near-interface oxygen vacancy in a-Y<sub>2</sub>O<sub>3</sub>/a-SiO<sub>2</sub>, 5.3 Å into the amorphous Y2O3 from interface 1, at a site bonded to 3 Y; HSE06 hybrid DFT (remark: one site in one model; this method missed its lab check); Fermi contact coupling of 89Y at the atom carrying the most spin, charge state +1 -90.4 MHz